{"compound": "P on Si's site near the interface of Si4O5N2 on Si(001)", "system": "1.6 Å into the amorphous Si4O5N2 from interface 2, at a site bonded to 1 N + 3 O, Fermi level at the VBM of Si, against black P and Si", "method": "HISS", "remark": "one site in one model; includes a wider rearrangement of the stack; not checked against measurements", "E_f (q = 0) [eV]": 3.93, "E_f (q = -1) [eV]": 5.67}
{"compound": "Si₃H₈* → SiH₃SiHSiH₃* + H* on Si-terminated tetragonal WSi₂(112) with 9.6 preadsorbed Si atoms/nm²", "system": "supercell area of 1.24 nm²", "method": "rev-vdW-DF2", "remark": "this method missed its lab check on clean surfaces' barriers", "reaction barrier measured from the adsorbed reactant [eV]": 0.29, "apparent activation barrier, referenced to the gas-phase reactant [eV]": -0.50}
{"compound": "tungsten mononitride", "space_group": "Pm3̄m, No. 221", "system": "migration of the Ca interstitial", "method": "optB86b-vdW on r²SCAN geometries", "remark": "not checked against measurements", "barrier to long-range 3D migration [eV]": 6.56, "highest saddle-point energy along the Ca diffusion path relative to bulk Ca [eV]": 6.87}
{"compound": "beta-Si3N4", "space_group": "P63/m", "system": "Ga on Si's site, neutral, 1 unpaired electron", "method": "r2SCAN meta-GGA", "remark": "sensitive to a small gap between the defect's levels", "minimum principal value of the onsite force-constant tensor Φii of the gallium atom [eV/Å²]": 15.9, "on-site force constant of Ga along the intermediate principal axis [eV/Å²]": 25.3, "maximum principal value of the onsite force-constant tensor Φii of the gallium atom [eV/Å²]": 29.7}
{"compound": "4H-SiC", "space_group": "P63mc", "system": "C on Si's site next to P on Si's site, 4H polytype, charge -1, on the Si site with 4 C at 1.88 to 1.89 Å, atom: P with 4 C at 1.70 to 1.84 Å, part of the defect", "method": "HSE06 ΔSCF on r²SCAN geometries", "remark": "such values missed their lab check, which had only other elements", "P 2p binding energy minus that of phosphorus substituting for silicon in charge state +1 [eV]": -1.30}
{"compound": "the reaction AlH2(N(CH3)2)* → AlH(N(CH3)2)* + H* on Al-terminated D023-ZrAl3(110)", "method": "harmonic transition-state theory on RPBE//rev-vdW-DF2", "lg(k_fwd/s⁻¹) at 200 °C": 10.9, "lg(k_fwd/s⁻¹) at 300 °C": 11.4, "lg(k_fwd/s⁻¹) at 400 °C": 11.7, "log10 of the backward rate constant in site⁻¹ s⁻¹ at 300 °C and unit coverages": 11.8, "log10 of the reactive sticking probability at 300 °C": 0.0}
{"compound": "ZrSiO4", "space_group": "I41/amd", "system": "Sr on Zr's site", "method": "r²SCAN with HSE06 band edges", "remark": "a further charge may be stable", "upper limit of the stable charge-state range [e]": 0.00, "lowest stable charge state q [e]": -2}
{"compound": "atomic Cl on the Ni-terminated δ-Ni2Si(100) surface", "system": "axes b < a < c, 1.9 Cl atoms/nm², most stable site", "method": "BEEF-vdW on rescaled rev-vdW-DF2 geometries", "remark": "the same calculation in rev-vdW-DF2 missed its lab check on pure metals; the clean slab may be magnetic", "chemisorption energy of Cl relative to HCl(g) − ½ H₂(g), negative if exothermic [eV]": -1.11}
{"compound": "amorphous In-Zn mixed oxide with a molar In-to-Zn ratio of 2:1", "system": "metal atom (of those within 4 Å) whose 1s level changes most at an O vacancy (charge +2)", "method": "LAK ΔSCF on r²SCAN geometries", "remark": "not checked against measurements; a learned potential made the glass; without the cell's charged background, about 0.2 eV higher per unit of positive charge; some sites include a lasting rearrangement of the glass", "mean shift in Zn 2p core-electron binding energy (ΔCEBE) across 11 sites where the atom is zinc, measured from that element's average in the defect-free film [eV]": 0.31, "minimum Zn 2p core-level shift (CLS) across 11 Zn sites, referenced to the mean Zn binding energy in the defect-free film [eV]": -0.23, "highest zinc 2p binding-energy shift among the 11 sites occupied by zinc, with that element's mean in the defect-free film taken as zero [eV]": 0.73, "ΔEB(Zn 2p) relative to the Zn average in the defect-free film (mean of the 5 sites coordinated to 3 O) [eV]": 0.59, "ΔEB(Zn 2p) relative to the Zn average in the defect-free film (mean of the 5 sites coordinated to 4 O) [eV]": 0.12}
{"compound": "diffusion of the pair of substitutional Si and a vacancy on Ti sites along the Σ13 (510)[001] symmetric tilt grain boundary in rock-salt TiN", "method": "DFT (PBEsol)", "remark": "not checked against measurements", "migration barrier along [15̄0] [eV]": 4.14}
{"compound": "hafnium nitride", "space_group": "Fm3̄m, No. 225", "system": "Be diffusing by the vacancy mechanism, substitutional on the N site, paired with V_N", "method": "optB86b-vdW on r²SCAN geometries", "remark": "not checked against measurements", "vacancy–solute binding energy, positive for attraction [eV]": 0.23}
{"compound": "rearranged form of fluorinated rutile TiO2(110), with terminal F and bridging F", "system": "recoil ejection of F from the surface, outermost F coordinated to 1 Ti of the surface, one run after a 6.419 eV kick straight out along the normal, lateral cell area 1.15 nm², 0 K", "method": "r²SCAN molecular dynamics", "magnetization integrated over the atomic spheres of the F at 7.01 fs [μ_B]": 0.00, "magnetization integrated over the atomic spheres of the F at 15.67 fs [μ_B]": 0.00, "magnetization integrated over the atomic spheres of the F at 26.98 fs [μ_B]": 0.25, "magnetization integrated over the atomic spheres of the F at 38.99 fs [μ_B]": 0.40, "magnetization integrated over the atomic spheres of the F at 56.27 fs [μ_B]": 0.52}